| Formula | System | Functional | Remark | Hf 4f7/2 relative binding energy (substrate line set to zero) [eV] |
|---|---|---|---|---|
| surface-hydroxylated m-HfO2(001) (7.6 OH_br/nm²) | surface Hf atom (bonded to 6 O, and to F of the adsorbate; 1.0 Å below the adsorbate-free surface's top heavy atom; Hf-O 2.06 to 2.27 Å, Hf-adsorbate F 1.99 Å; one of 2 alike) beside reacted NF3 (split into NO (with O from the slab, on O) and 3 × F (on Hf)), surface coverage 0.95 nm⁻² | HSE06 ΔSCF on r²SCAN+rVV10 geometries | its lab check passed, but had no case like this; other products may be lower; less sure for a transition metal in a compound | 0.52 |